DFT results

## P2₁/c La₂SiO₅(10-1)/I-42d SiO₂(100) interface
r²SCAN+rVV10 results
work of separation: 1.26 J/m²
interface dipole: -0.94 eV

## HfIr6Ga5 (space group Immm)
r²SCAN results
field gradient Vzz (Hf): -5.55 ×10²¹ V/m²
quadrupole coupling size (Hf): 452 MHz
highest NQR line (Hf): 94.6 MHz

## R-3m Sr3P2O8(01-12) on Fm-3m PbSe(110)
r²SCAN+rVV10 with HSE06 band edges results
remark: this method missed its lab check
conduction offset (film less substrate): 4.00 eV

## cobaltous iodate (space group No. 4)
r²SCAN results
rms displacement at 298 K (Co, a): 0.084 Å
rms displacement at 298 K (Co, b): 0.115 Å
rms displacement at 298 K (Co, c): 0.084 Å
rms displacement at 298 K (I, a): 0.086 Å
rms displacement at 298 K (I, b): 0.091 Å
rms displacement at 298 K (I, c): 0.086 Å